DFT results

Q: What does r²SCAN give for BaI$_2$·2H$_2$O (C2/c, monoclinic)?
A: The ΔH$_f$ is -1.43 eV atom⁻¹.
Measurements on it find a formation enthalpy of -1218 kJ/mol for BaI2(H2O)2 (monoclinic, 298 K).

Task: estimate the GGA-PBEsol result for Cu2Ni4Si3S9 (Imm2).
Answer: ΔH$_f$ -0.44 eV atom⁻¹